Rb6PAs in P-6m2 by DFT-PBE (remark: doubtful) -> density of states N(E) averaged over approximately E_F ± 0.2 eV 0.088 states/eV per atom
orthorhombic ordered W₀.₅Mo₀.₅ in #74, (0 0 1) slab, 17.8 Å thick by DFT-PBEsol -> density of states N(E) averaged over approximately E_F ± 0.2 eV 0.629 states/eV per atom
ordered W₀.₅Mo₀.₅Si₂, (100) surface slab, ~8 Å slab cut parallel to {001} of the tetragonal parent structure, with As occupying the outermost Si sites by DFT-PBEsol -> density of states N(E) averaged over approximately E_F ± 0.2 eV 0.720 states/eV per atom
tetragonal RuCoSi₂ in #123, (1 1 0) slab, 8.2 Å thick by DFT-PBE -> density of states N(E) averaged over approximately E_F ± 0.2 eV 0.425 states/eV per atom
hexagonal indium in #194 by DFT-PBEsol -> density of states N(E) averaged over approximately E_F ± 0.2 eV 0.451 states/eV per atom, mean Fermi speed 10.55 10⁵ m/s
TiS2 in P-3m1, sheet, 1 layer by DFT-PBEsol (remark: doubtful) -> density of states N(E) averaged over approximately E_F ± 0.2 eV 0.165 states/eV per atom
hafnium monosilicide, (100) surface slab, ≈14-Å-thick layer by optB88-vdW -> density of states N(E) averaged over approximately E_F ± 0.2 eV 0.607 states/eV per atom
Ag₂In₃, (0001) surface slab, ≈12-Å-thick layer by DFT (LDA) (remark: doubtful) -> density of states N(E) averaged over approximately E_F ± 0.2 eV 0.509 states/eV per atom
bcc tantalum, (0 0 1) slab, 6.6 Å thick by DFT-PBEsol -> density of states N(E) averaged over approximately E_F ± 0.2 eV 1.278 states/eV per atom
orthorhombic TiVSi₄ in #38, (0 1 0) slab, 3.5 Å thick by DFT-PBE -> density of states N(E) averaged over approximately E_F ± 0.2 eV 1.216 states/eV per atom
pyrite palladium diselenide, (0 1 0) slab, 6.4 Å thick by DFT-PBE -> density of states N(E) averaged over approximately E_F ± 0.2 eV 0.281 states/eV per atom
RuCuAl4 in I422, (100) surface, 5.9 Å film by DFT (LDA) -> density of states N(E) averaged over approximately E_F ± 0.2 eV 0.628 states/eV per atom
beta-Cu2P2O7 in C2/m, (110) surface, 10.4 Å film by DFT-PBE (remark: doubtful) -> density of states N(E) averaged over approximately E_F ± 0.2 eV 0.545 states/eV per atom
rhombohedral GeSb₂Se₂Te₂ in #166, (101̄1) slab, 7.1 Å thick by DFT-r2SCAN -> density of states N(E) averaged over approximately E_F ± 0.2 eV 0.358 states/eV per atom
MnFeB₂, (100) surface slab, ca. 7 Å thick, in the ordered crystal's own setting, outermost Fe sites occupied by Os by DFT-PBE -> density of states N(E) averaged over approximately E_F ± 0.2 eV 0.427 states/eV per atom, degree of spin polarisation around E_F -50.88 %, largest on-site spin moment 3.148 μ_B
AuGa, (001) surface slab, approximately 13 Å thick, with Al on the outermost Ga sites by DFT-PBE -> density of states N(E) averaged over approximately E_F ± 0.2 eV 0.348 states/eV per atom
L12 Pt3Zn in Pm-3m, (111) surface, 6.7 Å film by DFT (LDA) -> density of states N(E) averaged over approximately E_F ± 0.2 eV 0.968 states/eV per atom
orthorhombic IrRh in #47, (1 1 0) slab, 8.9 Å thick by MS2 -> density of states N(E) averaged over approximately E_F ± 0.2 eV 1.319 states/eV per atom
alpha-titanium trichloride by DFT-PBE -> density of states N(E) averaged over approximately E_F ± 0.2 eV 0.670 states/eV per atom, degree of spin polarisation around E_F 99.99 %, largest on-site spin moment 0.922 μ_B
ordered Hf₀.₅Ti₀.₅Si, (100) surface slab, approximately 7 Å thick, indexed in the unit cell of the ordered structure by MS2 -> density of states N(E) averaged over approximately E_F ± 0.2 eV 0.535 states/eV per atom
L11 NiCu, (112̄0) slab, 6.3 Å thick by DFT-PBE -> density of states N(E) averaged over approximately E_F ± 0.2 eV 1.127 states/eV per atom, degree of spin polarisation around E_F -54.71 %, largest on-site spin moment 0.537 μ_B
cubic titanium hydride by DFT (LDA) -> density of states N(E) averaged over approximately E_F ± 0.2 eV 0.582 states/eV per atom, mean Fermi speed 1.915 10⁵ m/s
orthorhombic TiNbO₄ in #65, (1 0 0) slab, 13.2 Å thick by DFT-r2SCAN -> density of states N(E) averaged over approximately E_F ± 0.2 eV 0.433 states/eV per atom
cubic Ti₃Sn in #221 by revPBE -> density of states N(E) averaged over approximately E_F ± 0.2 eV 1.408 states/eV per atom, mean Fermi speed 1.843 10⁵ m/s